| formula | space group | case | functional | remark | result |
|---|---|---|---|---|---|
| monoclinic ZnCdIn4Se8 | C2 | - | r²SCAN | - | harmonic mean of the directional hole effective masses 0.339 m_0 |
| monoclinic ScYGa2N4 | Pm | - | PET-OMat-S (machine-learned potential) | - | lowest zone-center optical phonon frequency (negative if imaginary) 97.61 1/cm |
| trigonal HgZn3S4 | P3m1 | +0.75% biaxial strain in the (0001) plane | GGA-PBE | doubtful | average high-frequency dielectric constant 6.935; direction-averaged n(0) 2.633 |
| rhombohedral YNbCS | R3m | - | GGA-PBEsol | - | electronic density of states near the Fermi level (within about 0.2 eV) 0.273 states/eV per atom; average band velocity magnitude at EF 3.437 10⁵ m/s |